Computed values

A Cl atom (bonded to Zr, and to Ti of the surface; Cl-Zr 2.51 Å, Cl-surface Ti 2.45 Å; one of 2 alike) of intact adsorbed ZrCl4 on pristine C54 TiSi2(001) (surface coverage 0.64 nm⁻²) was studied in r2SCAN ΔSCF on r2SCAN+rVV10 geometries (remark: its lab check passed, but had no case like this; the thin slab distorts; the surface is metastable, as it has a lower form; partly dissociated, with a bond stretched by over 18%), where its Cl 2p3/2 core-level binding energy relative to E_F (calibrated against one experimental peak) equals 199.20 eV.
Within B3LYP-D4/C-PCM, the first transition state in the aqueous cleavage of the Zn-O bond of Zn(OH)(H2O)2-OZn(OH)(H2O)2 (a cluster model of an oxide of In, Ga, Zn or Sn, such as IGZO or ITO) by H2PO4⁻ (3 further explicit waters, etchant at 1 mol/L, a path on which the metal first binds the new group; at this point: Zn-O forms) is found to have a Zn-O bond distance (bond to the leaving group) of 1.966 angstrom, a magnitude of the imaginary frequency ν‡ of 56 1/cm, a length of the partially formed Zn-O bond of 3.071 angstrom and a forming bond–leaving group bond angle of 83 degrees.
Within r2SCAN+rVV10, the reaction Ge-O + H2O → Ge-OH + H-O of one molecule with one Ge-O bond in non-crystalline GeO2 (attack on Ge bonded to 4 O, cleaving one typical 1.75 Å bond to O that bridges 2 Ge at 122°) (remark: not checked against measurements; a learned potential made the glass; other bonds change too) is found to have an insertion energy of the intact molecule from the gas phase to a site beside the bond in the empty glass of -0.62 eV.
C2H2/HfSi(210) (Si termination, lattice parameters b < c < a) was studied in RPBE//rev-vdW-DF2 (remark: the same calculation in rev-vdW-DF2 missed its lab check on binding energies), where its G_ads (harmonic), 10 Pa, 200 °C equals -0.35 eV, its G_ads (harmonic), 10 Pa, 300 °C equals -0.09 eV and its G_ads (harmonic), 10 Pa, 400 °C equals 0.17 eV.
Be-Si co-doped wurtzite AlN with 8.33% Be and 8.33% Si on the cation sites (zero pressure, one Al40Be4Si4N48 SQS, single-domain state) was studied in LDA (remark: the same calculation in r2SCAN+rVV10 missed its lab check), where its piezo coefficient d33 equals 5.8 pm/V, its piezo coefficient d31 equals -2.4 pm/V, its piezo coefficient d15 equals -2.7 pm/V and its substrate-clamped piezoelectric response d33,f along c equals 4.37 pm/V.
Within r2SCAN + Landauer transport, Mn at the Σ13 (320)[001] symmetric tilt grain boundary in fcc Cu (substituting for Cu, 4.34 solute atoms per nm²) (remark: this method missed its lab check on pure metals' clean boundaries; what a magnetic solute adds depends strongly on the functional; may not be converged) is found to have a change in specific resistance relative to the clean grain boundary of 0.102 fΩ m², a resistance–area product (RA) of 0.219 fΩ m², a mean electron reflection probability of 20.3 % and a Landauer–Büttiker conductance per unit area of 0.9279 ×10¹⁵ S/m².
B/Ru(10-11) adlayer system with atomic B (A = 0.93 nm²) was studied in rev-vdW-DF2 (remark: lies above a mixture of thinner and denser layers in rev-vdW-DF2), where its surface work function at 9.7 adsorbates/nm² equals 5.45 eV and its adsorbate Bader charge, averaged over the adlayer, at 9.7 adsorbates/nm² equals -0.02 e.
PH3 on the bare tungsten (110) surface (coverage 0.88 × 10¹⁴ cm⁻², molecular state) was studied in rev-vdW-DF2 (remark: the same calculation in r2SCAN+rVV10 missed its lab check; at best metastable, as a reacted form is lower in r2SCAN+rVV10), where its adsorption energy E_ads (negative = exothermic) equals -1.39 eV.
wurtzite AlN with a nitrogen vacancy at a 180° domain wall on the (10-10) plane (motion of a zigzag IDB* constrained to be planar, biaxial basal strain Δa/a = -2%, one defect (q = +1) in each 92 Å² of wall) was studied in LDA on r2SCAN+rVV10 geometries (remark: not checked against measurements), where its domain-wall motion barrier without the defect, for the same wall area equals 3.702 eV.
Within HSE06 ΔSCF on r2SCAN+rVV10 geometries, a C atom (bonded to 3 H and C) of intact adsorbed EtSH on dehydrated amorphous SiO2 surface exposing strained silicon atoms and bearing 1.4 free OH groups per square nanometer (surface coverage 0.69 nm⁻²) (remark: its lab check passed, but had no case like this; one small patch, and a learned potential made the glass; the surface is metastable, as it has a lower form; at best metastable, as a reacted form is lower) is found to have a C 1s binding energy (referenced to the vacuum level of the adsorbate-free surface, calibrated to one measured line) of 291.36 eV.
Sn(NMe2)4 adsorbed on hydroxylated bixbyite Y2O3(111), with 3.1 bridging OH per nm² (coverage 0.52 × 10¹⁴ cm⁻², molecular state) was studied in r2SCAN+rVV10, where its surface deformation energy equals 0.64 eV, its ΔE_def of the adsorbate equals 1.45 eV, its adsorbate-slab interaction energy, excluding deformation energies equals -4.36 eV and its nonlocal vdW term of the adsorption energy equals -0.91 eV.
Within ωB97X-D3(BJ), gaseous Sb(OMe)2 (name: dimethoxoantimony) is found to have a Sb Hirshfeld charge of 0.43 e, a Hirshfeld partial charge of each methoxide ligand of -0.22 e, a Hirshfeld atomic spin population of antimony of 0.85 and a sum of Hirshfeld atomic spin populations within each methoxy group of 0.07.
Substitutional In on the Si site at the C core of the basal 30° Shockley partial dislocation in SiC [P63mc] (4H polytype, Burgers vector 1/3⟨1-100⟩, line along ⟨11-20⟩, glide plane (0001), core structure: glide set, with its core atoms paired along the line, one defect per 12.3 Å of line) was studied in r2SCAN (remark: this method missed its lab check in Si), where its dislocation binding energy of the defect with charge -1, positive if attractive equals 0.93 eV and its dislocation binding energy of the defect with charge 0, positive if attractive equals 1.45 eV.
Sc-site B (BSc) in cubic Sc2O3 [Ia-3] (substitutional on Wyckoff letter d (multiplicity 24), surrounded by 6 oxygen atoms averaging 2.12 Å away) was studied in r2SCAN with HSE06 band edges (remark: the carriers may be the host's own; a charge may not be stable; a further charge may be stable), where its max. stable charge state q equals 4 e.
gaseous IrCp(CO)(SMe2) (name: carbonyl(cyclopentadienyl)(dimethyl sulfide)iridium) was studied in ωB97M-V without VV10//ωB97X-D3(BJ), where its net dipole moment equals 2.85 D.
A free-standing 1.2 nm thick (100) film of Al [Fm-3m] (6 atomic layers, 300 K, current along [001]) was studied in PBEsol on rescaled r2SCAN geometries (remark: not checked against measurements), where its ballistic conductance per unit width equals 23.4 G₀/nm, its Sharvin conductance per unit cross section G_Sh/A equals 1.50 ×10¹⁵ S/m², its ballistic conductance per unit area relative to bulk equals 0.971 and its fraction of bulk conductivity at the same constant scattering time equals 0.911.
The W–H complex (W_Hf–H_i) in monoclinic HfO2 [P21/c] (ground-state configuration in each charge state) was studied in DD-r2SCAN (remark: the supercell may bias an open shell's anisotropy; not checked against measurements), where its dE_f/dε_∥ ((001) biaxial strain, tension positive, charge state +1, E_F = E_VBM) equals 15 meV/% and its strain derivative of the defect formation energy under uniaxial tension along [100], charge state +1, Fermi level at the VBM equals 27 meV/%.
An N atom (bonded to N, and to Ir of the surface) of intact adsorbed N2O on adsorbate-free Ir(111) (surface coverage 0.98 nm⁻²) was studied in PBEsol ΔSCF on r2SCAN+rVV10 geometries (remark: not checked against measurements; at best metastable, as a reacted form is lower), where its N 1s XPS BE shift (ref. N bonded to N in N2O gas, adsorbate-free surface WF added) equals -5.22 eV.
interstitial O in amorphous InGaZnO4 (cooled at 270 K/ps) (at a site where it rests at charge 0 as a peroxide ion, with O bonded to In at 2.18 Å, In at 2.21 Å, and O bonded to In at 2.11 Å, Fermi level at the conduction band minimum, against ½O2) was studied in r2SCAN (remark: a learned potential made the glass; not checked against measurements, and a related check on crystals missed; a single hole may be bound too weakly; one site in one model), where its energy required to form the defect in charge state -1 equals 0.33 eV.
Within rev-vdW-DF2, the surface reaction Me-amd(ads) + CH3CH2OH(ads) → HMe-amd(ads) + CH3CH2O(ads) on Ni(111) (HMe-amd: N,N'-dimethylacetamidine, Me-amd: N,N'-dimethylacetamidinate) (remark: this method missed its lab check) is found to have a transition-state energy relative to the separately adsorbed reactants of 0.19 eV.
Within transition-state theory on CCSD(T)//PBE0-D3(BJ), the gas-phase reaction GeEt4 → GeHEt3 + C2H4 (remark: not checked against measurements) is found to have a log10[k∞(200 °C)/s⁻¹] of -28.6, a log10[k∞(300 °C)/s⁻¹] of -21.1 and a log10[k∞(400 °C)/s⁻¹] of -15.8.
Within ωB97M-V//ωB97X-D3(BJ), the gas-phase dissociation Cu(C2H4)⁻ (in loosely held pieces) → Cu⁻ + C2H4 (remark: not checked against measurements) is found to have a 0 K dissociation energy of 0.11 eV.
YAl3 [P63/mmc] was studied in r2SCAN + defect scattering theory (remark: not checked against measurements), where its ρ_0 per at.% excess Al (dilute limit, Al_Y antisites) equals 27.9 micro-ohm cm.
Within r2SCAN on HSE06 geometries, the Al–vacancy complex (AlZn–VZn) in zincite (ZnO) (charge 0, spin 1/2, about C1 symmetry, nucleus: Zn with 4 O at 1.94 to 2.00 Å, 2.0 Å from the atom with the most spin) is found to have a ⁶⁷Zn electric quadrupole coupling e²qQ/h of 14.3 MHz and a local spin population from Voronoi analysis of 0.011 electrons.
the gas-phase dissociative electron attachment e⁻ + BMe2Cl → BMeCl + CH3⁻ was studied in CCSD(T)//ωB97X-D3(BJ) (remark: not checked against measurements), where its thermochemical threshold at 0 K equals 4.39 eV.
the reaction RuF4* → RuF3* + F* on Al-terminated RuAl(100) precovered with 5.6 CH3 per nm² (1.07 nm² cell) was studied in optB88-vdW//rev-vdW-DF2 (remark: this method puts whole depositions too far uphill; the layer rearranges into a higher form than its reference, and a lower one may exist), where its reaction energy with each species adsorbed separately equals -1.23 eV.
A free-standing 0.69 nm thick (100) film of NbAs [I41md] (4 atomic layers, 300 K, current along [010]) was studied in PBEsol on rescaled r2SCAN geometries (remark: not checked against measurements; a slightly lower magnetic state may exist), where its ballistic conductance per unit width equals 4.42 G₀/nm, its Sharvin conductance per unit cross section G_Sh/A equals 0.497 ×10¹⁵ S/m², its ballistic conductance per unit area relative to bulk equals 9.16 and its fraction of bulk conductivity at the same constant scattering time equals 4.43.
Within r2SCAN+rVV10//rev-vdW-DF2, CH3CH(CH2)CH3 transfer from adsorbed Ta(CH3CH(CH2)CH3)F4 to the Al-terminated Al3Ta(110) surface to leave adsorbed TaF4 (remark: the same calculation in rev-vdW-DF2 missed its lab check; the barrier may be too low, as DFT didn't follow the whole path) is found to have an E_TS − E_IS, with the adsorbed reactant as initial state of 0.67 eV.
the gas-phase ligand exchange Ni(acac)2 + BH3 → NiH(acac) + BH2OC(CH3)(CHC(CH3)(O)) (acac: acetylacetonate) was studied in PW6B95-D3(BJ)//ωB97X-D3(BJ) (remark: not checked against measurements; a ground state's spin is unsure), where its enthalpy of the transition state at 298 K relative to the separated reactants for step 2 of 2 on the triplet pathway equals 24.8 kJ mol⁻¹.
Within rev-vdW-DF2, the reaction Al(CH2CHCH2)(C2H5)* → Al(C2H5)* + CH2CHCH2* on Al/Ni-terminated NiAl(110) (remark: this method puts whole depositions too far uphill) is found to have a reaction energy with each species adsorbed separately of 0.04 eV.
Within rev-vdW-DF2, interstitial carbon just below the Co/Si-terminated (100) surface of CoSi (C areal density 1.3 nm⁻², energetically preferred site in the top 2.15 Å of the solid) is found to have a C vib. freq. (fixed host, min. of 3 modes) of 284 1/cm, a middle of the three vibrational frequencies of C (host atoms fixed) of 550 1/cm and a frozen-host frequency of the hardest of the three vibrational modes of the carbon atom of 663 1/cm.
Within r2SCAN, Be-doped GaN (P63mc, 1.39% of Ga sites substituted, 6.1×10²⁰ cm⁻³) (neutral dopants on a regular lattice, r2SCAN cell of the dopant-free crystal) (remark: not checked against measurements) is found to have a spin–orbit coupling (SOC) contribution to the depth of E_F below the valence band top for the pure host with rigid bands at the same hole density of 0.002 eV.